DFT results

[r²SCAN] cubic Ru2HfAl (Fm-3m): Drude plasma frequency = 4.77 eV, square root of the mean-square Fermi velocity = 3.87 ×10⁵ m/s, figure of merit ρ_0λ = 8.83 ×10⁻¹⁶ Ω m²
[r²SCAN] rhombohedral Gd2CCl (R-3m): Drude plasma frequency = 3.06 eV, square root of the mean-square Fermi velocity = 5.51 ×10⁵ m/s, figure of merit ρ_0λ = 30.0 ×10⁻¹⁶ Ω m², minimum plasma frequency = 1.99 eV, maximum plasma energy ħω_p = 3.47 eV, figure of merit ρλ along the optimal transport axis = 24.2 ×10⁻¹⁶ Ω m²
[r2SCAN+rVV10] LaSe2 (P4/nmm): Drude plasma frequency = 4.99 eV, square root of the mean-square Fermi velocity = 12.6 ×10⁵ m/s, figure of merit ρ_0λ = 25.0 ×10⁻¹⁶ Ω m², minimum plasma frequency = 0.17 eV, maximum plasma energy ħω_p = 6.10 eV, figure of merit ρλ along the optimal transport axis = 16.7 ×10⁻¹⁶ Ω m²
[r²SCAN] tetragonal La2Ni4AlP3 (P-4m2): Drude plasma frequency = 3.74 eV, square root of the mean-square Fermi velocity = 4.27 ×10⁵ m/s, figure of merit ρ_0λ = 15.7 ×10⁻¹⁶ Ω m², minimum plasma frequency = 2.93 eV, maximum plasma energy ħω_p = 4.09 eV, figure of merit ρλ along the optimal transport axis = 12.8 ×10⁻¹⁶ Ω m²